[HSE06] SiO₂/Si(001) system with nitrogen incorporation, Si atom (bonded to 3 O at 1.61 to 1.63 Å and 1 N at 1.72 Å; 0.9 Å into the amorphous SiO2 from the interface) in a stack (remark: one small model of the interface): ground-state IAO charge of Si = 1.75 e